Calculated properties

Task: estimate the r2SCAN+D3(BJ) result for monoclinic ScB3N4 [C2/m, No. 12].
Answer: mean distance from the Sc site to its 3 nearest neighbours 2.132 Å

Q: What does rev-vdW-DF2 give for ScBN2 [C2/m]?
A: The mean distance from the Sc site to its 3 nearest neighbours is 2.234 Å.